Relaxed structures from a DFT study of S at the coincidence interface of Ru(0001) with N-terminated wurtzite AlN(000-1)

They can include metastable forms and reference structures, such as a clean host or a free molecule. Learned potentials proposed many of the starting structures, and made any amorphous part.

A slab (Al36N36Ru84S, net moment 5.8 μB), relaxed in r2SCAN with the first 30 atoms held:
157
Lattice="8.1129 4.684 0 -8.1129 4.684 0 0 0 36.14" pbc="T T F"
N 0.907 1.561 13.848
N -1.787 3.129 13.848
N 3.621 3.129 13.848
N -4.502 4.696 13.848
N 0.906 4.696 13.848
N 6.315 4.696 13.848
N -1.798 6.245 13.848
N 3.611 6.245 13.848
N 0.917 7.813 13.848
Al -2.706 1.585 14.47
Al 2.703 1.585 14.47
Al -5.38 3.128 14.47
Al 0.029 3.128 14.47
Al -2.706 4.672 14.47
Al 2.702 4.672 14.47
Al -0.001 6.269 14.47
Al -2.675 7.812 14.47
Al -0.002 9.356 14.47
Ru -3.597 3.128 16.94
Ru 1.811 3.128 16.94
Ru -0.893 7.812 16.94
Ru 0.455 0.797 16.967
Ru -0.9 3.12 16.967
Ru 4.509 3.12 16.967
Ru -4.939 5.469 16.967
Ru -2.249 5.481 16.967
Ru 0.47 5.468 16.967
Ru 3.16 5.481 16.967
Ru 5.879 5.468 16.967
Ru 1.804 7.804 16.967
N 0.009 0.006 6.502
N -2.696 4.69 6.502
N 2.713 4.69 6.502
N -2.696 1.567 6.647
N 2.713 1.567 6.647
N -5.4 3.129 6.647
N 0.009 3.128 6.647
N 5.417 3.129 6.647
N 0.009 6.251 6.647
Al 0.874 1.505 6.974
Al -1.83 3.191 6.974
Al 3.579 3.191 6.974
Al -4.426 4.69 6.974
Al 0.982 4.69 6.973
Al 6.391 4.69 6.973
Al -1.83 6.189 6.974
Al 3.578 6.189 6.974
Al 0.874 7.875 6.973
N 0.917 1.579 8.921
N -1.787 3.116 8.921
N 3.622 3.117 8.921
N -4.513 4.69 8.921
N 0.896 4.69 8.921
N 6.305 4.69 8.921
N -1.787 6.263 8.921
N 3.621 6.263 8.921
N 0.918 7.801 8.921
Al 0.009 0.005 9.429
Al -2.696 4.689 9.43
Al 2.713 4.689 9.429
Al -2.696 1.568 9.467
Al 2.713 1.568 9.467
Al -5.399 3.129 9.467
Al 0.009 3.129 9.467
Al 5.418 3.129 9.467
Al 0.008 6.252 9.467
N 0.008 0.004 11.364
N -2.697 1.569 11.383
N 2.712 1.569 11.383
N -5.398 3.129 11.383
N 0.011 3.129 11.383
N 5.419 3.129 11.383
N -2.696 4.688 11.364
N 2.712 4.688 11.364
N 0.008 6.253 11.383
Al 0.908 1.562 11.928
Al -1.792 3.131 11.928
Al 3.617 3.131 11.928
Al -4.498 4.693 11.928
Al 0.911 4.693 11.928
Al 6.319 4.693 11.928
Al -1.797 6.246 11.928
Al 3.612 6.246 11.928
Al 0.912 7.815 11.928
Ru -0.892 1.567 19.037
Ru 1.834 1.571 19.043
Ru -4.958 3.889 19.044
Ru -2.259 3.928 19.043
Ru 0.452 3.888 19.043
Ru 3.151 3.928 19.044
Ru 5.861 3.888 19.044
Ru -3.596 6.251 19.045
Ru -0.87 6.254 19.043
Ru 1.812 6.251 19.046
Ru 4.538 6.255 19.043
Ru 0.445 8.611 19.043
Ru 0.464 0.795 21.166
Ru -3.597 3.129 21.159
Ru -0.902 3.128 21.165
Ru 1.812 3.129 21.159
Ru 4.506 3.13 21.161
Ru -4.946 5.461 21.162
Ru -2.238 5.478 21.162
Ru 0.462 5.462 21.162
Ru 3.17 5.477 21.162
Ru 5.873 5.464 21.165
Ru -0.892 7.812 21.159
Ru 1.803 7.814 21.162
Ru -0.893 1.567 23.298
Ru 1.813 1.567 23.312
Ru -4.951 3.908 23.306
Ru -2.247 3.91 23.313
Ru 0.459 3.908 23.312
Ru 3.163 3.911 23.307
Ru 5.867 3.907 23.312
Ru -3.597 6.251 23.304
Ru -0.892 6.25 23.306
Ru 1.811 6.251 23.304
Ru 4.516 6.251 23.312
Ru 0.458 8.594 23.313
Ru 0.456 0.787 25.449
Ru -3.598 3.129 25.436
Ru -0.892 3.126 25.449
Ru 1.812 3.13 25.436
Ru -2.246 5.466 25.45
Ru 5.87 5.473 25.449
Ru -0.893 7.812 25.436
Ru 4.521 3.13 25.45
Ru -4.953 5.474 25.451
Ru 0.459 5.468 25.451
Ru 3.167 5.472 25.45
Ru 1.809 7.814 25.45
Ru -0.891 1.569 27.56
Ru 1.811 1.563 27.585
Ru -4.951 3.913 27.575
Ru -2.237 3.911 27.586
Ru 0.456 3.91 27.585
Ru 3.171 3.913 27.575
Ru 5.867 3.915 27.586
Ru -0.891 6.247 27.575
Ru 4.52 6.247 27.586
Ru -3.595 6.253 27.577
Ru 1.813 6.252 27.577
Ru 0.464 8.599 27.586
Ru 4.513 3.147 29.627
Ru -3.632 3.152 29.613
Ru 1.851 3.152 29.613
Ru -4.96 5.458 29.627
Ru -2.225 5.468 29.628
Ru 0.444 5.466 29.627
Ru 3.178 5.46 29.627
Ru -0.89 7.771 29.613
Ru 1.818 7.831 29.628
Ru 0.551 0.738 29.695
Ru -0.891 3.231 29.695
Ru 5.78 5.419 29.695
S -0.891 1.568 31.284

A slab (Al36N36Ru83S, net moment 5.8 μB), relaxed in r2SCAN with the first 30 atoms held:
156
Lattice="8.1129 4.684 0 -8.1129 4.684 0 0 0 36.14" pbc="T T F"
N 0.907 1.561 13.848
N -1.787 3.129 13.848
N 3.621 3.129 13.848
N -4.502 4.696 13.848
N 0.906 4.696 13.848
N 6.315 4.696 13.848
N -1.798 6.245 13.848
N 3.611 6.245 13.848
N 0.917 7.813 13.848
Al -2.706 1.585 14.47
Al 2.703 1.585 14.47
Al -5.38 3.128 14.47
Al 0.029 3.128 14.47
Al -2.706 4.672 14.47
Al 2.702 4.672 14.47
Al -0.001 6.269 14.47
Al -2.675 7.812 14.47
Al -0.002 9.356 14.47
Ru -3.597 3.128 16.94
Ru 1.811 3.128 16.94
Ru -0.893 7.812 16.94
Ru 0.455 0.797 16.967
Ru -0.9 3.12 16.967
Ru 4.509 3.12 16.967
Ru -4.939 5.469 16.967
Ru -2.249 5.481 16.967
Ru 0.47 5.468 16.967
Ru 3.16 5.481 16.967
Ru 5.879 5.468 16.967
Ru 1.804 7.804 16.967
N 0.009 0.006 6.501
N -2.696 4.69 6.5
N 2.713 4.69 6.501
N -2.696 1.568 6.647
N 2.713 1.568 6.647
N -5.4 3.129 6.647
N 0.009 3.129 6.647
N 5.417 3.129 6.647
N 0.009 6.252 6.647
Al 0.874 1.505 6.974
Al -1.831 3.191 6.972
Al 3.578 3.192 6.973
Al -4.426 4.691 6.972
Al 0.982 4.691 6.973
Al 6.391 4.691 6.973
Al -1.83 6.189 6.973
Al 3.578 6.189 6.974
Al 0.874 7.876 6.973
N 0.917 1.579 8.921
N -1.787 3.117 8.92
N 3.622 3.117 8.921
N -4.513 4.691 8.92
N 0.896 4.691 8.921
N 6.304 4.691 8.921
N -1.787 6.263 8.921
N 3.621 6.263 8.921
N 0.917 7.801 8.921
Al 0.008 0.006 9.429
Al -2.696 4.69 9.429
Al 2.713 4.69 9.429
Al -2.696 1.568 9.467
Al 2.713 1.568 9.467
Al -5.399 3.129 9.466
Al 0.009 3.129 9.466
Al 5.418 3.129 9.466
Al 0.008 6.252 9.467
N 0.008 0.004 11.364
N -2.697 1.569 11.383
N 2.712 1.569 11.383
N -5.398 3.129 11.383
N 0.011 3.129 11.383
N 5.419 3.129 11.383
N -2.697 4.688 11.363
N 2.712 4.688 11.364
N 0.008 6.253 11.383
Al 0.907 1.563 11.927
Al -1.792 3.131 11.928
Al 3.617 3.131 11.928
Al -4.498 4.693 11.928
Al 0.911 4.693 11.928
Al 6.319 4.693 11.928
Al -1.797 6.247 11.928
Al 3.611 6.247 11.927
Al 0.912 7.815 11.928
Ru -0.892 1.565 19.045
Ru 1.835 1.572 19.039
Ru -4.957 3.886 19.044
Ru -2.26 3.928 19.044
Ru 0.453 3.886 19.039
Ru 3.148 3.926 19.038
Ru 5.86 3.888 19.044
Ru 1.811 6.249 19.044
Ru -3.597 6.25 19.046
Ru -0.87 6.254 19.043
Ru 4.54 6.255 19.043
Ru 0.445 8.61 19.044
Ru 0.466 0.794 21.16
Ru -3.596 3.126 21.16
Ru -0.9 3.126 21.157
Ru 1.813 3.129 21.176
Ru 4.505 3.127 21.158
Ru -4.945 5.462 21.16
Ru -2.239 5.479 21.162
Ru 0.464 5.461 21.16
Ru 3.169 5.477 21.159
Ru 5.873 5.462 21.162
Ru -0.892 7.81 21.16
Ru 1.802 7.808 21.162
Ru -0.893 1.564 23.316
Ru 1.813 1.567 23.303
Ru -4.95 3.904 23.304
Ru -2.246 3.907 23.304
Ru 0.458 3.903 23.307
Ru 3.163 3.907 23.307
Ru 5.867 3.904 23.304
Ru -3.596 6.248 23.316
Ru -0.89 6.25 23.307
Ru 1.811 6.247 23.32
Ru 4.518 6.25 23.307
Ru 0.457 8.591 23.305
Ru 0.458 0.784 25.438
Ru -3.593 3.129 25.438
Ru -0.887 3.129 25.446
Ru 4.512 3.129 25.446
Ru -4.95 5.47 25.435
Ru 0.457 5.462 25.443
Ru 3.165 5.463 25.443
Ru -0.897 7.812 25.438
Ru 1.812 7.805 25.449
Ru 1.812 3.126 25.461
Ru -2.25 5.467 25.452
Ru 5.87 5.47 25.451
Ru 1.812 1.552 27.543
Ru -0.889 1.566 27.579
Ru -4.948 3.911 27.571
Ru -2.233 3.91 27.574
Ru 0.468 3.896 27.587
Ru 3.158 3.9 27.586
Ru 5.86 3.907 27.576
Ru 1.812 6.246 27.569
Ru -3.6 6.25 27.579
Ru -0.889 6.261 27.578
Ru 4.516 6.263 27.578
Ru 0.46 8.594 27.57
Ru 0.46 0.726 29.62
Ru -0.979 3.123 29.649
Ru -3.578 3.193 29.616
Ru -4.955 5.414 29.621
Ru -2.234 5.477 29.628
Ru 5.855 5.474 29.628
Ru 1.81 7.797 29.622
Ru -0.905 7.868 29.616
Ru 4.596 3.122 29.651
S 1.851 3.612 29.689
Ru 0.41 5.546 29.657
Ru 3.219 5.561 29.659

A slab (Al36N36Ru84S, net moment 5.8 μB), relaxed in r2SCAN with the first 30 atoms held:
157
Lattice="8.1129 4.684 0 -8.1129 4.684 0 0 0 36.14" pbc="T T F"
N 0.907 1.561 13.848
N -1.787 3.129 13.848
N 3.621 3.129 13.848
N -4.502 4.696 13.848
N 0.906 4.696 13.848
N 6.315 4.696 13.848
N -1.798 6.245 13.848
N 3.611 6.245 13.848
N 0.917 7.813 13.848
Al -2.706 1.585 14.47
Al 2.703 1.585 14.47
Al -5.38 3.128 14.47
Al 0.029 3.128 14.47
Al -2.706 4.672 14.47
Al 2.702 4.672 14.47
Al -0.001 6.269 14.47
Al -2.675 7.812 14.47
Al -0.002 9.356 14.47
Ru -3.597 3.128 16.94
Ru 1.811 3.128 16.94
Ru -0.893 7.812 16.94
Ru 0.455 0.797 16.967
Ru -0.9 3.12 16.967
Ru 4.509 3.12 16.967
Ru -4.939 5.469 16.967
Ru -2.249 5.481 16.967
Ru 0.47 5.468 16.967
Ru 3.16 5.481 16.967
Ru 5.879 5.468 16.967
Ru 1.804 7.804 16.967
S -5.173 3.569 4.832
N -5.391 3.143 6.434
N -8.109 4.683 6.516
N -2.711 4.679 6.548
N 2.706 4.691 6.512
N -2.704 1.569 6.624
N 0.004 3.123 6.65
N 5.409 3.125 6.649
N -5.41 6.235 6.595
N 0.013 6.249 6.629
Al 3.55 3.155 6.947
Al 0.903 1.502 6.95
Al -1.833 3.164 6.985
Al 0.97 4.694 6.971
Al 6.376 4.699 6.974
Al -4.445 4.758 7.039
Al -1.811 6.194 6.977
Al 3.596 6.169 6.976
Al 0.845 7.86 6.99
N 0.909 1.577 8.919
N -1.787 3.119 8.928
N 3.623 3.12 8.917
N -4.506 4.68 8.945
N 0.895 4.686 8.924
N 6.303 4.687 8.923
N -1.791 6.259 8.925
N 3.61 6.276 8.902
N 0.935 7.803 8.909
Al 0.009 0.007 9.425
Al -2.693 4.687 9.45
Al 2.714 4.69 9.419
Al -2.702 1.567 9.458
Al 2.709 1.571 9.453
Al -5.395 3.13 9.494
Al 0.01 3.124 9.468
Al 5.412 3.128 9.465
Al 0.013 6.252 9.456
N -2.7 1.569 11.379
N 2.711 1.57 11.38
N -5.398 3.127 11.397
N 0.011 3.128 11.387
N -8.105 4.686 11.363
N -2.693 4.688 11.376
N 2.713 4.69 11.36
N 0.009 6.255 11.378
N -2.694 7.811 11.384
Al 0.908 1.561 11.923
Al -1.791 3.128 11.928
Al 3.615 3.131 11.922
Al -4.498 4.697 11.927
Al 0.912 4.693 11.922
Al 6.319 4.692 11.923
Al -1.795 6.248 11.927
Al 3.612 6.243 11.931
Al 0.91 7.814 11.93
Ru -0.892 1.567 19.045
Ru 1.835 1.571 19.042
Ru -4.957 3.888 19.043
Ru -2.259 3.928 19.042
Ru 0.452 3.888 19.043
Ru 3.149 3.928 19.042
Ru 5.861 3.888 19.043
Ru -3.596 6.251 19.045
Ru -0.869 6.255 19.042
Ru 1.812 6.251 19.045
Ru 4.539 6.255 19.042
Ru 0.445 8.612 19.042
Ru 0.466 0.794 21.161
Ru -3.597 3.128 21.162
Ru -0.903 3.129 21.161
Ru 1.812 3.128 21.162
Ru 4.506 3.129 21.161
Ru -4.946 5.462 21.161
Ru -2.239 5.478 21.161
Ru 0.463 5.462 21.161
Ru 3.17 5.478 21.161
Ru 5.871 5.462 21.161
Ru -0.892 7.812 21.162
Ru 1.802 7.813 21.161
Ru -0.893 1.566 23.307
Ru 1.813 1.567 23.308
Ru -4.951 3.907 23.307
Ru -2.246 3.91 23.308
Ru 0.458 3.907 23.307
Ru 3.162 3.91 23.308
Ru 5.867 3.907 23.307
Ru -3.597 6.25 23.307
Ru -0.891 6.251 23.308
Ru 1.811 6.25 23.307
Ru 4.517 6.251 23.308
Ru 0.458 8.594 23.308
Ru 0.459 0.785 25.447
Ru -3.597 3.129 25.447
Ru -0.891 3.128 25.447
Ru 1.812 3.129 25.447
Ru 4.517 3.128 25.447
Ru -4.95 5.471 25.447
Ru -2.246 5.469 25.447
Ru 0.459 5.471 25.447
Ru 3.163 5.469 25.447
Ru 5.867 5.471 25.447
Ru -0.893 7.813 25.447
Ru 1.813 7.812 25.447
Ru -0.89 1.569 27.58
Ru 1.814 1.568 27.581
Ru -4.947 3.91 27.581
Ru -2.242 3.911 27.581
Ru 0.462 3.91 27.581
Ru 3.166 3.911 27.581
Ru 5.871 3.91 27.581
Ru -3.595 6.253 27.58
Ru -0.89 6.252 27.581
Ru 1.814 6.253 27.58
Ru 4.519 6.252 27.581
Ru 0.462 8.595 27.581
Ru 0.463 0.788 29.626
Ru -3.594 3.13 29.626
Ru -0.89 3.13 29.626
Ru 1.814 3.13 29.626
Ru 4.518 3.13 29.626
Ru -4.946 5.471 29.626
Ru -2.241 5.472 29.626
Ru 0.462 5.471 29.626
Ru 3.167 5.472 29.626
Ru 5.871 5.471 29.626
Ru -0.89 7.814 29.626
Ru 1.814 7.814 29.626
